Calculated properties

Calculations on a defect pair of the vacancy and the Li interstitial (V_Si–Li_i) in diamond cubic silicon (charge +1, spin 1, about C3v symmetry, nucleus: Si with 3 Si at 2.32 to 2.35 Å and 1 Li at 2.48 Å, with the most spin, mean of 3 alike) with PBEsol on HSE06 geometries (remark: the isotropic part lacks core polarization) yield an isotropic ²⁹Si hyperfine coupling a of -34.0 MHz and an axial ²⁹Si hyperfine coupling b (A∥ = a + 2b) of -16.1 MHz.

Calculations on an In atom (bonded to 7 O; 3.72 Å from the defect) at an O vacancy holding one H (charge -1; as H on metal; the missing O was bonded to 1 In and 2 Ga; nearest metals Ga at 1.9 Å, Ga at 2.0 Å, In at 2.3 Å, In at 3.0 Å and Zn at 3.5 Å) in amorphous 2:1:1 indium-gallium-zinc oxide with LAK on r2SCAN geometries (remark: such values missed their lab check, which had only other elements; a learned potential made the glass; it may ionize in a larger cell; metals trap two of the electrons, and in HSE06 such forms are almost never as stable as charge +1) yield a quadrupole coupling C_Q of ¹¹⁵In of -265 MHz.

Calculations on Ag on Ge's site in diamond-cubic Ge in Fd-3m (at the measured lattice, charge +1, atom: Ge with 1 Ag at 2.43 Å and 3 Ge at 2.44 Å, 2.4 Å from the defect) with PBEsol ΔSCF on r2SCAN geometries (remark: such values missed their lab check; the ground state's spin is unsure; one k-point can split like atoms by about 0.3 eV; less sure, as charge may have moved towards the hole) yield a core-level Ge 2p binding-energy shift (relative to the perfect crystal) of -0.53 eV.

Calculations on a surface Ir atom (bonded to 9 Ir, and to Si of the adsorbate; 1.2 Å below the adsorbate-free surface's top heavy atom) beside intact adsorbed SiH3 on Ir(111)-(2×2)-O (θ = 1/4, fcc sites) (coverage 0.98 × 10¹⁴ cm⁻²) with r2SCAN on r2SCAN+rVV10 geometries (remark: at best metastable, as a reacted form is lower) yield a Bader charge of Ir (ground state) of -0.53 e and a Bader charge of Ir (with the core hole, counting its charge) of -0.65 e.

With RPBE on r2SCAN geometries, we obtain for Ir migration by the vacancy mechanism in WSi2 in I4/mmm (on W's site, paired with a vacancy of W) (remark: the same calculation in r2SCAN missed its lab check; may not be converged with the cell's size; an upper bound) an activation energy of diffusion at a fixed vacancy concentration of 5.94 eV.

With DLPNO-CCSD(T)/CBS//B3LYP-D4 plus ωB97M-V/SMD solvation, we obtain for the aqueous Si-N bond-breaking etch reaction between two HF molecules and the SiH(OH)2-NHSiH3 cluster model of SiN_x (microsolvated by 3 additional H2O, c(preassociated etchant) = 1 mol/L, associative path) (remark: this method missed its lab check; in ωB97M-V/SMD it lies below a neighboring minimum, so is no barrier from that side) a Gibbs energy of the second transition state relative to the separated reactants (Si-N breaks, 25 °C) of -11.9 kJ/mol.

Calculations on Bi on the Sc site (Bi_Sc) in Al7ScN8 in Cm (ordered structure, atoms exchanged with the bulk elements) with HSE (remark: a hybrid suits this metal reservoir poorly; not checked against measurements) yield a formation energy with Fermi level in mid gap of 7.65 eV, a most stable charge with Fermi level in mid gap of 1 e, a formation energy with Fermi level at valence band top (charge +2) of 2.68 eV, a formation energy with Fermi level at valence band top (charge +1) of 4.98 eV, a formation energy with Fermi level at valence band top (charge 0) of 7.86 eV and a formation energy with Fermi level at valence band top (charge -1) of 12.73 eV.

Calculations on Ti on the Y site (Ti_Y) in cubic yttrium oxide in Ia-3 (6-fold O-coordinated Y site, mean distance 2.28 Å, total magnetic moment 1 μB for q = +2 and 0 μB for q = +1, metastable configuration for q = +1) with r²SCAN (remark: one charge would lose its carrier to a band; such values missed their lab check) yield an effective phonon energy (charge +2, along the +2/+1 configuration coordinate) of 22 meV, a relaxation energy (charge +1, from the geometry of charge +2) of 1.08 eV, a Huang Rhys factor (charge +1, from the geometry of charge +2) of 31, an effective phonon energy (charge +1, along the +2/+1 configuration coordinate) of 29 meV and an emission width at 0 K (electron capture at charge +2) of 0.49 eV.

With LAK on r2SCAN geometries, we obtain for an H atom (neighbours Ga at 1.52 Å (which has 3 O); nearest O at 2.32 and 2.63 Å) at an O vacancy holding one H (charge -1; as H on metal; the missing O was bonded to 1 In, 1 Ga and 1 Zn; nearest metals Zn at 1.7 Å, In at 1.9 Å, Ga at 2.3 Å, Ga at 2.6 Å and Ga at 3.1 Å) in amorphous InGaZnO4 (a-InGaZnO4) (remark: such values missed their lab check, which had only other elements; a learned potential made the glass; it may ionize in a larger cell; metals trap two of the electrons, and in HSE06 such forms are almost never as stable as charge +1) a quadrupole coupling C_Q of ²H of 0.086 MHz and a field-gradient asymmetry η of 0.05.

Calculations on a zero-bias junction of FE Hf0.5Zr0.5O2(001) (Pca2_1) with Hf-terminated HfN(111) on both sides (film thickness 8 cation planes, ordered cation arrangement, misfit strain taken up by rock-salt HfN, sharp interfaces, no domain walls, P measured from cubic fluorite) with TASK on r2SCAN+rVV10 geometries (remark: the same calculation in r2SCAN+rVV10 missed its lab check; the electrode is strained by up to 5.3%; includes any change in the interface's bonding) yield a change in the electron barrier on polarization switching (pointing away from the electrode minus toward it) of 0.58 eV.

With r2SCAN molecular dynamics, we obtain for one impact of a neutral 25 eV H atom on pristine W(110) (0 K slab, normal-incidence trajectory whose line lies 0.87 Å from one W at the top and 0.84 Å from another W 2.1 Å under the top) (remark: not checked against measurements; one trajectory, not a mean; leaves out the loss to the electrons, which may be larger) a kinetic energy of the reflected H of 22.91 eV, a share of its energy that the reflected H keeps of 91.6 %, an exit angle of the reflected H (from the normal) of 51 degrees and a scattering angle of the reflected H (from its incident direction) of 129 degrees.

With HSE, we obtain for a W substitutional (W_C) in cubic diamond (carbon) (charge +1, spin 1/2, about D2d symmetry, nucleus: C with 4 C at 1.54 to 1.56 Å, 2.96 Å from the atom with the most spin, mean of 8 alike) a principal ¹³C hyperfine value (smallest in size) of 0.18 MHz, a principal ¹³C hyperfine value (middle in size) of 0.37 MHz, a principal ¹³C hyperfine value (largest in size) of 2.49 MHz and a core-polarization part of the isotropic ¹³C hyperfine coupling of 0.10 MHz.

With r²SCAN, we obtain for V_As near the interface of coherently strained In0.5Al0.5As on In0.5Ga0.5As(001) (in the In0.5Al0.5As, 5.1 Å away from interface 1, site bonded to 2 aluminum and 2 indium atoms) (remark: one site in one model; the same calculation in HSE06 missed its lab check) an effective correlation energy U (charge 0) of -0.11 eV.

With ωB97M-V/SMD//B3LYP-D4, we obtain for the first intermediate in the aqueous cleavage of the Si-N bond of Si(OSiH3)(NH2)2-NHSiH3 (a cluster model of silicon oxynitride) by two HF (3 further explicit waters, etchant at 1 mol/L, its parts already together, associative path; at this point: adduct) a Si-N Wiberg bond order (bond to the leaving group) of 0.77, an intrinsic atomic orbital charge on the central Si of 1.81 e, an intrinsic atomic orbital charge on the leaving N of -1.19 e and a Si-F Wiberg bond order (new bond) of 0.46.

Calculations on Co2MoB4 in Immm with LAK (remark: not checked against measurements) yield a product ρλ of resistivity and mean free path (constant mean free path, along a) of 14.2 ×10⁻¹⁶ Ω m², a product ρλ of resistivity and mean free path (constant mean free path, along b) of 11.2 ×10⁻¹⁶ Ω m², a product ρλ of resistivity and mean free path (constant mean free path, along c) of 22.5 ×10⁻¹⁶ Ω m² and a product ρλ of resistivity and mean free path (constant mean free path, averaged over directions) of 14.7 ×10⁻¹⁶ Ω m².

With HSE, we obtain for a single O vacancy near where Al2O3 meets the In-terminated (001) face of InP (5.8 Å into the amorphous Al2O3 from interface 1, the upper cation-terminated (001) face of InP against Al2O3, at a site bonded to 3 Al) (remark: one site in one model; shallow levels aren't counted; a nearby site is lower; a lower state of another sort isn't counted; a lower structure may be missing) a stable charge across the gap of InP of 2 e.

Calculations on an O atom (neighbours Zn at 1.94 Å (which has 4 O), Zn at 1.99 Å (4 O), Zn at 2.10 Å (5 O), In at 2.15 Å (6 O); 3.1 Å from the defect) at an O vacancy (charge +2; the missing O was bonded to 4 Zn; nearest metals Zn at 2.2 Å, Zn at 2.2 Å, Zn at 2.3 Å, Zn at 2.6 Å and In at 2.9 Å) in a-InZnO (In:Zn = 1:5) with r²SCAN (remark: not checked against measurements; a learned potential made the glass; without the cell's charged background, about 0.2 eV higher per unit of positive charge; with the core hole its sign may differ) yield an initial-state O 1s binding-energy shift (relative to its element's mean in the defect-free film) of -0.10 eV and an initial-state O 1s binding-energy shift (relative to the same atom without the defect) of -0.34 eV.

With HSE06 on r2SCAN geometries, we obtain for an O atom (bonded to 3 Ga; 2.64 Å from the defect) at an O vacancy (charge +2; the missing O was bonded to 3 Ga; nearest metals Ga at 2.1 Å, Ga at 2.6 Å, Ga at 2.7 Å, Ga at 2.9 Å and Ga at 3.8 Å) in amorphous Ga-Zn oxide (Ga:Zn = 5:1) (remark: such values missed their lab check; a learned potential made the glass; includes a lasting rearrangement of the glass) a quadrupole coupling C_Q of ¹⁷O of 5.19 MHz.

With LAK on r2SCAN geometries, we obtain for an In atom (bonded to 5 O; 3.07 Å from the defect) at interstitial H (charge +1; as a hydroxyl; nearest metals Ga at 2.4 Å, Ga at 2.4 Å, Ga at 2.7 Å, In at 3.1 Å and Ga at 3.1 Å) in amorphous 1:4:1 indium-gallium-zinc oxide (remark: such values missed their lab check, which had only other elements; a learned potential made the glass) a quadrupole coupling C_Q of ¹¹⁵In of 149 MHz.

With PBEsol + Kubo-Greenwood, we obtain for randomly located aluminum vacancy defects (V_Al) in ruthenium aluminide in Pm-3m (24% of Al sites or 11.8 defects per 100 total sites, initial magnetic moments parallel, no phonons, isotropic average) (remark: relaxed without spin) a residual resistivity of one spin channel alone (spin parallel to the starting moments) of 150 μΩ cm and a residual resistivity of one spin channel alone (spin antiparallel to the starting moments) of 150 μΩ cm.

With r2SCAN+rVV10, we obtain for an Al atom (bonded to 3 Cl, and to 3 O of the surface) of intact adsorbed AlCl3 on AlN(0001), with OH on three in four of the top Al atoms and H2O on the rest (coverage 1.00 per nm²) (remark: the slab has an unscreened polarization field; the surface is metastable, as it has a lower form; a bond of the surface opens) a shortest bond length Al-Cl of 2.26 Å, a longest bond length Al-Cl of 2.30 Å, a shortest bond length Al-O (to the surface) of 1.95 Å, a longest bond length Al-O (to the surface) of 1.98 Å and a height above the adsorbate-free surface's top heavy atom of 1.1 Å.

Calculations on Mo on the Zn site (Mo_Zn) in wurtzite zinc oxide (charge +2, spin 1, about C3v symmetry, nucleus: Mo with 5 O at 1.91 to 2.19 Å, part of the defect and with the most spin) with DD-PBE0 on HSE06 geometries yield a net spin on the atom (in its Voronoi cell) of 1.618 electrons.

With r2SCAN+rVV10//rev-vdW-DF2, we obtain for splitting of chemisorbed CH3C(CH2)NC(CH3)NCH(CH2)CH2 into adsorbed CH2CH(CH2)NC(CH3)NC(CH2)CH2 and a hydrogen adatom on Al-terminated NiAl(100) (remark: not checked against measurements) a reaction energy (each species adsorbed separately) of -0.59 eV.

Calculations on H2 adsorbed on Si-terminated PtSi(011) (axes b < a < c) carrying 11.4 preadsorbed F per nm² (surface cell area 1.58 nm²) with rev-vdW-DF2 (remark: the surface itself rearranges; the layer rearranges into a lower form than its reference; an adsorbed state may be short-lived; the search may have missed a lower arrangement of the layer; may include a further rebuilding of the surface; the layer is metastable) yield a net Bader charge on the adsorbate of 0.01 e, a work function change on adsorption of 0.00 eV and a highest harmonic wavenumber of the adsorbate of 4291 cm-1.